Calculated properties

PBEsol ΔSCF on r2SCAN+rVV10 geometries gives a C atom (bonded to H, 2 C and Co; one of 2 alike) of intact adsorbed CoCp2 on clean Co(0001) (1.19 nm⁻² coverage) (remark: its lab check passed, but had no case like this; partly dissociated, with a bond stretched by over 18%; at best metastable, as a reacted form is lower) a BE(C 1s) relative to the Fermi edge with single-line experimental calibration of 284.13 eV. r2SCAN+rVV10 predicts that a neutral C atom on As's site in clean InAs (110) (cell cross-section 1.57 nm² parallel to the surface) has a Bader charge of the C atom in the top atomic layer of -1.12 e, a Bader charge of C in the second atomic layer of -1.35 e, a C Bader charge, third atomic layer of -1.35 e, a net atomic charge of C from Bader analysis, fourth atomic layer of -1.35 e and a Bader partial charge on carbon in the 6th atomic layer of -1.35 e. LAK ΔSCF on r2SCAN geometries predicts that a Zn atom (neighbours O at 1.98, 2.02 and 2.04 Å; H at 1.70 Å; nearest metal Zn at 2.92 Å; 1.7 Å from the defect) at an O vacancy holding one H (charge +1; as H on metal; the missing O was bonded to 2 In and 2 Zn; nearest metals In at 1.9 Å, Zn at 2.0 Å, Zn at 2.4 Å, In at 2.6 Å and Ga at 3.5 Å) in amorphous In-Ga-Zn oxide (In:Ga:Zn = 5:1:3) (remark: not checked against measurements; a learned potential made the glass; without the cell's charged background, about 0.2 eV higher per unit of positive charge) has a Zn 2p core-level binding energy shift relative to the Zn average in the defect-free film of 0.76 eV. r2SCAN+rVV10 predicts that 6-atom Mn nucleus on a Cu(100) substrate (most favorable lying-down configuration) has a closest Mn···Mn contact within the cluster of 2.60 Å, a minimum distance to surface Cu atoms of 2.48 Å, a net atomic charge summed over the cluster, Bader method of 2.20 e, a m_s of the cluster (Hirshfeld, net) of 9.7 μ_B and a metal–support adhesion energy of the whole cluster, with the free cluster held in its adsorbed shape (positive if bound) of 13.16 eV. PBEsol predicts that interstitial Cl in a stack of monoclinic HfO2(001) sandwiched between Ti3AlC(001) electrodes (interface 1, 1.9 Å from the electrode's surface plane, 7.5×10¹³ /cm²) (remark: one site in one model) has an electron transfer to the electrode from the defect (QTAIM/Bader), number of electrons of -0.61 and a Bader effective charge of the Cl atom (negative = electrons gained) of -0.90 e. ωB97X-D3(BJ) gives gaseous quintet RuH3(CH3O)(PF3)3 (remark: a species has a lower, rearranged form; a species is a high-lying quintet, not what would really form) an electric dipole moment of 1.82 D. LC-ωPBE-D3(BJ)/SMD//B3LYP-D4 gives Si–N bond cleavage by F⁻ in the silicon nitride cluster model SiF3-NHSi(OH)3 in aqueous solution (3 extra explicit H2O, [etchant] = 1 M, associative pathway) (remark: this method missed its lab check) a free energy of adduct intermediate IM3 with respect to the isolated reactants at 25 °C of -55.2 kJ mol⁻¹, a TS4 Gibbs energy ΔG referenced to the separate reactants at 25 °C (Si–N bond rupture) of -32.2 kJ mol⁻¹ and a G(product complex) − G(separated reactants) at 25 °C of -48.0 kJ mol⁻¹. binary-encounter-Bethe (BEB) theory on Hartree-Fock orbitals with an ωB97M-V threshold gives gaseous SiCl4(PMe3) (name: tetrachloro(trimethylphosphine)silicon) (remark: this method missed its lab check) a maximum of the total ionization cross section σ_ion(E) for electron collisions of 26.5 Å². HSE06 gives oxygen-vacancy–fluorine complex near the interface of an amorphous SiO2 film on amorphous InGaZnO4 (0.1 Å into the a-SiO2 from interface 2) (remark: one site in one model; a nearby site is lower; a lower state of another sort isn't counted; not checked against measurements) a passivation reaction energy referenced to F2 molecules, with the Fermi level at mid-gap of amorphous InGaZnO4 (negative = exothermic) of -4.82 eV and a ΔE of the reaction defect + HF → passivated defect + 1/2 H2 at E_F = midgap of amorphous InGaZnO4 (ΔE < 0 exothermic) of -1.92 eV. r2SCAN molecular dynamics gives the recoil ejection of F from the surface of initially bare cubic TaN(100), then modified (added F: 2.6 per nm²) (PKA: outermost F with 1 F–Ta bond to the surface, E_PKA = 6.326 eV, direction: outward normal, cell: 0.77 nm², temperature: 0 K, one trajectory) (remark: the fragment may still share charge with the slab where its flight was stopped) a peak restoring force on F of 3.31 eV/Å, an upward displacement of the F atom at maximum force of 0.54 Å, an angle between the flight direction and the surface normal as the F comes clear of 2 degrees, a lateral KE of the ejected F as it comes clear of 0.00 eV, a slab kinetic energy at the moment of F escape of 0.06 eV and a Δr_max of the slab atoms as the ejected F comes clear of 0.22 Å. r2SCAN+rVV10 predicts that one Cl atom on free-standing graphene with a two-atom vacancy (at its landing site) (remark: the spin state depends on the k-mesh) has a total spin magnetic moment of 0.00 μ_B. rev-vdW-DF2//r2SCAN+rVV10 gives the etch step CF4(g) → CF3 (on 3 Ni) + F (on 2 Ni) (CF4 breaking its C-F bond) on clean Ni(100) (simulation cell with a 0.96 nm² cross-section parallel to the surface) (remark: not checked against measurements) an E_ads before reaction (negative = bound) of -0.13 eV and a reaction energy ΔE_r from the isolated reactants to the product of -0.57 eV. HSE06 on r2SCAN geometries predicts that an O atom (bonded to 2 Ga and 1 Zn; 2.92 Å from the defect) at an O vacancy holding one H (charge +1; as H on metal; the missing O was bonded to 2 Ga and 1 Zn; nearest metals Ga at 1.8 Å, Zn at 2.0 Å, Ga at 3.1 Å, Ga at 3.5 Å and Zn at 3.6 Å) in amorphous Ga-Zn oxide (Ga:Zn = 1:1) (remark: such values missed their lab check; a learned potential made the glass) has a C_Q (e²qQ/h) of ¹⁷O of 4.69 MHz. HSE06 predicts that a pair made of Si-site Be and C-site N (BeSi–NC) in 4H-SiC (4H polytype, charge 0, spin 1/2, on the hexagonal site of C and the hexagonal site of Si, about Cs symmetry, nucleus: Si with 4 C at 1.86 to 1.91 Å, 1.86 Å from the atom with the most spin, mean of 2 alike) has a ∫(ρ↑ − ρ↓) dV over the atom's Voronoi cell of 0.007 electrons, a site-projected net spin of s character (PAW sphere) of -0.003 electrons, an integrated p spin density inside the atomic PAW sphere of -0.004 electrons and a d contribution to the site's PAW-sphere spin magnetisation of 0.009 electrons. LAK on r2SCAN geometries predicts that an O atom (of a hydroxyl; neighbours In at 2.18 Å (which has 6 O), In at 2.20 Å (5 O), In at 2.33 Å (6 O); H at 0.971 Å; 0.97 Å from the defect) at interstitial H (charge +1; as a hydroxyl; nearest metals In at 2.7 Å, In at 2.7 Å, In at 2.8 Å, Ga at 3.1 Å and In at 3.5 Å) in amorphous In-Ga oxide (In:Ga = 3:1) (remark: such values missed their lab check; a learned potential made the glass) has a C_Q (e²qQ/h) of ¹⁷O of -6.54 MHz and an asymmetry η_Q of the quadrupole coupling tensor of 0.15. r2SCAN with a full core hole gives an O atom (neighbours In at 2.09 Å (which has 5 O), In at 2.14 Å (6 O), In at 2.18 Å (6 O), In at 2.31 Å (6 O)) in amorphous InGaZnO_x (In/Ga/Zn molar ratio 3/1/1) (pristine, quenched model 7, 1 eV broadening, energies calibrated against the measured ZnO peak) (remark: not checked against measurements; a learned potential made the glass) an O K-edge XAS peak cross-section (1st of 2 peaks) of 1.12 Mb and a X-ray absorption cross-section σ at the 2nd of 2 O K-edge peaks of 0.81 Mb.